Computed values

| Compound | Symmetry | Case | Theory | Remark | Result |
|---|---|---|---|---|---|
| AgBSe2 | - | point defect Ge_B in a sheet, site fraction 1/8 | PBEsol | doubtful | net magnetic moment of the simulation cell (spin only) 0.500 μB; largest on-site spin moment 0.064 μB |
| Ga3NAs2 | C2221 | Ge substituting for Ga (next to 2 N), 1 in 12 | r2SCAN+rVV10+SOC | doubtful: the cell isn't fully relaxed | substitution energy 1.73 eV |
| Al3B2As5 | Imm2, no. 44 | (100) surface, 5.6 Å thick | PET-OMat-S+D3(BJ) (machine-learned potential) | - | E_surf 1.03 J/m^2 |
| Heusler InAu2Dy | - | - | PBEsol+SOC | - | net magnetic moment μ 1.16 Bohr magnetons per atom |
| AlCo2Zr2 | Immm, no. 71 | (100) surface, 8.0 Å thick | HSE06 | doubtful: it includes the strain energy of another functional's geometry | E_surf 2.03 J/m^2 |
| Ti2FeLiO6 | R3, no. 146 | point defect V_O (q = 0) (site 1 of 2), supercell size: 40 atoms | DD-r2SCANH | not the ground state; doubtful | calculated largest energy gap near the Fermi level 1.320 eV |
| ZnHg2Cd2S5 | I-4m2, no. 119 | (100) surface, 4.0 Å thick | PBEsol | - | electron affinity χ 4.02 eV |
| SnInSb | P6_3mc, no. 186 | - | HISS | - | near-Fermi-level density of states (DOS, window half-width ≈ 0.2 eV) 0.343 states/eV per atom |